Calculated properties

RPA, on RPBE's structures gives the (10-12) anti-NiAs-type RhB surface a RPA adsorption energy of CO of -1.12 eV.

DFT-r2SCAN gives InB<sub>3</sub>O<sub>6</sub> (space group Ibam, No. 72) a volume per atom of 9.2 Å3/atom.